CO3Zr8 in C2/m, monoclinic, neutral zirconium vacancy (V(Zr)) (site 2 of 3), 36-atom cell
functional: DFT-r2SCAN
density of states within about 0.4 eV of the Fermi level: 0.589 states/eV per atom